First-principles data

Formula & Case & Method & Remark & Log10 of the equilibrium fractional coverage by the intact molecule, ignoring reactions (250 °C) \\
\hline
clean ruthenium (0001) surface & tetrakis(ethylmethylamido)hafnium adsorbed on a full inhibitor layer of acetic acid (bound by AcOH → C2H3O2* + ½ H2; 7.6 per nm²), in-plane cell area 1.57 nm², pressure of the gas 10 Pa & transition-state theory on rev-vdW-DF2//r2SCAN+rVV10 & not checked against measurements; the inhibitors move aside, over an unknown barrier; with estimated vibrations & -11.8 \\
a-SiO2 with a surface OH coverage of 4.1 per nm² & dichlorobis(cyclopentadienyl)hafnium adsorbed on a full inhibitor layer of bis(dimethylamino)dimethylsilane (bound by SiMe2(NMe2)2 + H* → SiC4H12N* + C2H7N; 2.1 per nm²), less one molecule per cell,, in-plane cell area 1.45 nm², pressure of the gas 10 Pa & transition-state theory on r2SCAN+rVV10 & not checked against measurements; one patch of a glass that a learned potential made; the reference layer relaxed to a lower form; the slab has a lower form; with estimated vibrations & -6.3 \\